[optB88-vdW//rev-vdW-DF2] loss of one N atom from adsorbed HCN to the Al/Ru-terminated RuAl(110) surface, leaving CH* and N* (remark: not checked against measurements): reaction energy (each species adsorbed separately) = -0.34 eV
[RPBE//rev-vdW-DF2] formation of HCO* and OH* from HCOOH* on molybdenum (321) precovered with CH2CHCH2 at an areal density of 2.7 × 10¹⁴ cm⁻², 1.11 nm² cell (remark: not checked against measurements): reaction energy (each species adsorbed separately) = -1.28 eV
[PBE0-D3(BJ) on r2SCAN+rVV10 geometries] amorphous Zn2SiO4 network, reaction Zn-O + H2 → Zn-H + H-O of one molecule with one Zn-O bond, at one 3.4 Å bond picked for a low transition state, with the attacked Zn bonded to 3 O, and the leaving O to 1 Si and 1 Zn at angles of 107° and 120° to the bond (remark: the same calculation in r2SCAN+rVV10 missed its lab check on reaction energies; a learned potential made the glass; other bonds change too; the search is unsure in glasses with a metal; reducing the cations instead may be far more favourable; the attacked bond doesn't fully break; counted from a lower form of the glass): reaction energy (from the free gas and the empty glass, negative if favourable) = -0.23 eV
[r2SCAN+rVV10] GaN(0001) with 0.75 ML F (relative to top-layer Ga), ligand transfer F* + TiCl4 → Cl* + TiFCl3, which hands Cl to a top Ga atom (originally bonded to 3 N and 3 F), 1.40 nm² cell (remark: not checked against measurements; the polar slab has an unscreened field): reaction energy (from the separated reactants to the separated products, in the surface's lowest form found) = -0.67 eV